First-principles data

We ran rev-vdW-DF2 on the reaction H2O* → OH* + H* on Rh(211) precovered with 1.7 (Cp) per nm² (1.78 nm² cell) (remark: this method missed its lab check on clean surfaces' barriers; the search may have missed a lower arrangement of the layer) and found that its reaction barrier measured from the adsorbed reactant is 0.70 eV and its reverse barrier height, Eb,rev, from products at infinite separation on the surface is 1.20 eV.
When HCOOH* → HCO* + OH* on N(CH3)2-precovered Mo(110) (4.5 N(CH3)2/nm²) (cell cross-section 1.12 nm^2) is calculated with optB88-vdW//rev-vdW-DF2 (remark: the same calculation in rev-vdW-DF2 missed its lab check on clean surfaces' barriers; the layer rearranges into a higher form than its reference, and a lower one may exist), the reaction barrier measured from the adsorbed reactant is 0.49 eV, the reverse barrier height, Eb,rev, from products at infinite separation on the surface is 1.77 eV and the transition-state destabilization relative to the clean surface, both energies referenced to the gas (positive = less stable) is 0.91 eV.
When the reaction Ir(MeCp)(cod)* → Ir(cyclo[CCH2CH2CHCHCH2CH2CH])(MeCp)* + H* on Ir(211) precovered with 7.7 O per nm² (1.82 nm² cell, cod: 1,5-cyclooctadiene) is calculated with optB88-vdW//rev-vdW-DF2 (remark: the same calculation in rev-vdW-DF2 missed its lab check on clean surfaces' barriers; an adsorbed state may be short-lived), the reaction barrier measured from the adsorbed reactant is 2.45 eV.
When the reaction Al(CH3)2Cl* → Al(CH3)2* + Cl* on Al/Sc-terminated Al3Sc(111) precovered with 5.2 I per nm² (1.16 nm² cell) is calculated with rev-vdW-DF2 (remark: this method missed its lab check on clean surfaces' barriers; the layer rearranges into a higher form than its reference, and a lower one may exist; the saddle has no imaginary mode on a rigid slab), the reaction barrier measured from the adsorbed reactant is 0.41 eV.
When CCCC(CF3)O(ads) → CCCC(CF2)O(ads) + F(ads) on Al/Cu-terminated θ-CuAl2(101) is calculated with optB88-vdW//rev-vdW-DF2 (remark: the same calculation in rev-vdW-DF2 missed its lab check; the surface itself rearranges), the reaction barrier measured from the adsorbed reactant is 0.36 eV.
When CHCHCHCHCH* → CHCHCH* + C2H2* on Al-terminated NiAl(100) is calculated with optB88-vdW//rev-vdW-DF2 (remark: the same calculation in rev-vdW-DF2 missed its lab check), the reaction barrier measured from the adsorbed reactant is 0.66 eV.
We ran rev-vdW-DF2 on the reaction Co(tmeda)Cl2* → Co(CH3N(CH2)CH2CH2N(CH3)CH3)Cl2* + H* on Co/Si-terminated CoSi(100) precovered with 14.1 Si per nm² (1.56 nm² cell, tmeda: tetramethylethylenediamine) (remark: this method missed its lab check on clean surfaces' barriers; the surface itself rearranges; an adsorbed state may be short-lived) and found that its reaction barrier measured from the adsorbed reactant is 1.72 eV.
We ran RPBE//rev-vdW-DF2 on the reaction Ru(PhEt)(chd)* → Ru(chd)* + PhEt* on Ru(10-11) (PhEt: ethylbenzene, chd: 1,3-cyclohexadiene) (remark: an adsorbed state has a lower form, perhaps behind a barrier; the path may rise further; only an estimate, as no saddle converged) and found that its reaction barrier measured from the adsorbed reactant is 1.13 eV.
We ran r2SCAN+rVV10//rev-vdW-DF2 on CH3CH(CH3)NH* → CH3CH(CH3)N* + H* on Co/Si-terminated CoSi2(110) (remark: the same calculation in rev-vdW-DF2 missed its lab check) and found that its reaction barrier measured from the adsorbed reactant is 1.17 eV.
When the reaction Al(hfac)(CH3)* → Al(CH3)* + hfac* on Al/Cu-terminated η2-CuAl(001) (axes b < c < a) (hfac: hexafluoroacetylacetonate) is calculated with RPBE//rev-vdW-DF2 (remark: a lower path, on which other bonds change too, may exist), the reaction barrier measured from the adsorbed reactant is 1.80 eV.
We ran optB88-vdW//rev-vdW-DF2 on CH3C(O)CHC(CH2)O* → CH2C(O)CHC(CH2)O* + H* on Al/Ru-terminated RuAl(110) (remark: the same calculation in rev-vdW-DF2 missed its lab check) and found that its reaction barrier measured from the adsorbed reactant is 0.53 eV.
We ran RPBE//rev-vdW-DF2 on the reaction Al(Me-amd)(CH3)2* → Al(Me-amd)(CH3)* + CH3* on Al-terminated Ni2Al3(10-11) (Me-amd: N,N'-dimethylacetamidinate) and found that its reaction barrier measured from the adsorbed reactant is 0.49 eV and its transition-state energy relative to the gas-phase reactant is -0.02 eV.
We ran rev-vdW-DF2 on the reaction Si(CH3)2(OCH(CH2N(CH3)2)(CH3))* → dmap* + Si(CH3)2* on Ni(111) (dmap: 1-dimethylamino-2-propoxide) (remark: this method missed its lab check) and found that its reaction barrier measured from the adsorbed reactant is 0.78 eV.
We ran optB88-vdW//rev-vdW-DF2 on CHOH* → HCO* + H* on the Al-terminated D0₂₃ ZrAl3(110) surface (remark: the same calculation in rev-vdW-DF2 missed its lab check) and found that its reaction barrier measured from the adsorbed reactant is 0.66 eV.
When the elementary step SiCl2OCH3(ad) → CH3O(ad) + SiCl2(ad) on HfSi(210) terminated by Si atoms (axis order b < c < a) is calculated with r2SCAN+rVV10//rev-vdW-DF2 (remark: the same calculation in rev-vdW-DF2 missed its lab check), the reaction barrier measured from the adsorbed reactant is 0.74 eV.